First-principles data

[LAK] ordered Al0.5In1.5SSe2 (Cm, no. 8), constrained to the AlGa3S2Se4 lattice: calculated smallest direct gap = 2.041 eV
[LDA] Nb3S2 (I4/mmm, no. 139): density of states within about 0.4 eV of the Fermi level = 0.567 states/eV per atom
[PBEsol+SOC] RhW (Pmma, no. 51): volume = 14.4 Å³/atom
[PBEsol] Ir2HfSi2 (I4/mmm, no. 139): density of states within about 0.2 eV of the Fermi level = 0.315 states/eV per atom, shear modulus (Hill average) = 104.6 GPa, Young's modulus (Hill average) = 272.9 GPa, elastic constant C11 = 368.9 GPa, elastic constant C12 = 172.7 GPa, elastic constant C13 = 149.5 GPa
[M08-HX] AlCdSbTe (R3m, no. 160), constrained to the CdAlBiTe lattice: calculated band gap = 3.72 eV
[MACE-MPA-0 (machine-learned potential)] ScZnGaAl (Pmmm): shear modulus (Hill average) = 57.29 GPa, Young's modulus (Hill average) = 141.0 GPa, Poisson's ratio (Hill average) = 0.230, longitudinal speed of sound in a polycrystal = 5.664 km/s, transverse speed of sound in a polycrystal = 3.353 km/s, elastic Debye temperature = 431.1 K
[HSE06] CuKC2 (C2/m, no. 12): calculated band gap = 2.86 eV
[BEEF-vdW] ordered WTiTe2.5Se1.5 (Pm, no. 6): density of states within about 0.4 eV of the Fermi level = 0.458 states/eV per atom